First-principles data

| formula | case | theory | remark | net Bader charge of the copper atom in the ground state [e] | Cu Bader charge (core-hole state, incl. hole charge) [e] | full span of initial-state Cu 2p3/2 XPS shifts within the set of like atoms (highest − lowest) [eV] |
|---|---|---|---|---|---|---|
| bare Cu(111) slab | surface Cu atom (bonded to 9 Cu, and to Cl of the adsorbate; level with the adsorbate-free surface's top heavy atom; one of 6 alike) beside the adsorbed product of the step MoO2Cl* → MoO2* + Cl* (earlier: MoO2Cl2 dissociates at its bond to Cl), coverage 1.14 per nm² | r2SCAN on r2SCAN+rVV10 geometries | the product may have lower forms | 0.16 | 0.66 | 0.15 |